Computed values

Q: What does DFT (r2SCAN) give for an O atom (bonded to 2 In and 1 Ga at 1.81 to 2.29 Å) in am-InGaZnO₄ (quenched sample no. 3, free of defects) (remark: such values missed their lab check; a learned potential made the glass)?
A: The ¹⁷O C_Q is 4.42 MHz and the quadrupolar asymmetry is 0.48.

Q: What does LAK on r²SCAN geometries give for an O atom (bonded to 1 In and 2 Ga at 1.83 to 2.25 Å) in amorphous In-Ga-Zn oxide (In:Ga:Zn = 1:3:2) (defect-free, quenched sample 3) (remark: such values missed their lab check; a learned potential made the glass)?
A: The ¹⁷O C_Q is -3.92 MHz.

Q: What does HSE06 on r²SCAN geometries give for an O atom (bonded to 1 In and 3 Zn at 1.97 to 2.15 Å) in amorphous In-Zn mixed oxide with a molar In-to-Zn ratio of 1:5 (quenched sample no. 1, free of defects) (remark: such values missed their lab check; a learned potential made the glass)?
A: The ¹⁷O C_Q is 2.29 MHz.

Task: estimate the HSE06 on r²SCAN geometries result for an O atom (bonded to 2 Ga and 1 Zn; 2.77 Å from the defect) at an O vacancy holding one H (charge +1; as H on metal; the missing O was bonded to 2 Ga and 2 Zn; nearest metals Ga at 1.9 Å, Zn at 2.0 Å, Zn at 2.3 Å, Ga at 2.4 Å and Ga at 3.2 Å) in amorphous Ga-Zn mixed oxide with a molar Ga-to-Zn ratio of 5:1 (remark: such values missed their lab check; a learned potential made the glass).
Answer: ¹⁷O C_Q 5.87 MHz

Task: estimate the HSE06 on r²SCAN geometries result for an O atom (bonded to 1 Ga and 2 Zn; 3.72 Å from the defect) at interstitial H (charge +1; as a hydroxyl; nearest metals Zn at 2.3 Å, Zn at 2.4 Å, Ga at 2.5 Å, Zn at 2.5 Å and Zn at 2.6 Å) in amorphous Ga-Zn mixed oxide with a molar Ga-to-Zn ratio of 1:2 (remark: such values missed their lab check; a learned potential made the glass).
Answer: ¹⁷O C_Q 4.68 MHz

Task: estimate the DFT (r2SCAN) result for an O atom (bonded to 3 In and 1 Zn; to 2 In and 1 Zn without the defect; 3.15 Å from the defect) at interstitial H (charge -1; as H on metal; nearest metals In at 1.7 Å, In at 2.1 Å, Zn at 2.5 Å, In at 3.2 Å and In at 3.4 Å) in amorphous multicomponent oxide with In, Ga and Zn cations in a mole ratio of 2:1:1 (remark: such values missed their lab check; a learned potential made the glass; usually not the lowest form at this charge; includes a lasting rearrangement of the glass).
Answer: ¹⁷O C_Q 3.52 MHz and quadrupolar asymmetry 0.43

Task: estimate the DFT (r2SCAN) result for an O atom (bonded to 3 Ga; 3.36 Å from the defect) at an O vacancy holding one H (charge -1; as H on metal; the missing O was bonded to 4 Ga; nearest metals Ga at 1.9 Å, Ga at 2.1 Å, Ga at 2.2 Å, Ga at 2.3 Å and Ga at 3.2 Å) in am-Ga₂O₃ (remark: such values missed their lab check; a learned potential made the glass; metals trap two of the electrons, and in HSE06 such forms are almost never as stable as charge +1).
Answer: ¹⁷O C_Q 5.62 MHz and quadrupolar asymmetry 0.34

Q: What does LAK on r²SCAN geometries give for an O atom (bonded to 3 In and 1 Ga; 3.62 Å from the defect) at interstitial H (charge -1; as H on metal; nearest metals Ga at 1.5 Å, In at 1.9 Å, In at 3.1 Å, Ga at 3.2 Å and Ga at 3.2 Å) in amorphous In-Ga oxide (In:Ga = 1:1) (remark: such values missed their lab check; a learned potential made the glass; usually not the lowest form at this charge)?
A: The ¹⁷O C_Q is 3.32 MHz.

Q: What does HSE06 on r²SCAN geometries give for an O atom (bonded to 3 In and 1 Zn at 2.00 to 2.32 Å) in amorphous multicomponent oxide with In, Ga and Zn cations in a mole ratio of 4:1:1 (quenched sample no. 4, free of defects) (remark: such values missed their lab check; a learned potential made the glass)?
A: The ¹⁷O C_Q is -2.84 MHz.

Q: What does HSE06 on r²SCAN geometries give for an O atom (bonded to 4 In at 2.10 to 2.29 Å) in am-In₂O₃ (quenched sample no. 2, free of defects) (remark: such values missed their lab check; a learned potential made the glass; the sign means little, as η is near 1)?
A: The ¹⁷O C_Q is 2.19 MHz.

Q: What does HSE06 on r²SCAN geometries give for an O atom (neighbours Ga at 1.91 Å (which has 5 O), In at 2.09 Å (5 O), In at 2.35 Å (6 O), In at 2.40 Å (6 O); 2.88 Å from the defect) at an O vacancy (charge +2; the missing O was bonded to 2 In and 1 Ga; nearest metals In at 2.1 Å, Ga at 2.4 Å, In at 2.8 Å, In at 3.1 Å and In at 3.5 Å) in amorphous In-Ga mixed oxide with a molar In-to-Ga ratio of 3:1 (remark: such values missed their lab check; a learned potential made the glass; includes a lasting rearrangement of the glass; the sign means little, as η is near 1)?
A: The ¹⁷O C_Q is -2.83 MHz and the quadrupolar asymmetry is 0.87.

Task: estimate the DFT (r2SCAN) result for an O atom (bonded to 2 In, 1 Ga and 1 Zn; 3.34 Å from the defect) at an O vacancy holding two H (charge +2; as one H on metal and a hydroxyl; the missing O was bonded to 1 In, 1 Ga and 1 Zn; nearest metals Ga at 2.1 Å, Zn at 2.5 Å, In at 2.7 Å, Zn at 3.3 Å and Ga at 3.5 Å) in amorphous In-Ga-Zn oxide (In:Ga:Zn = 1:3:6) (remark: such values missed their lab check; a learned potential made the glass).
Answer: ¹⁷O C_Q 4.43 MHz and quadrupolar asymmetry 0.28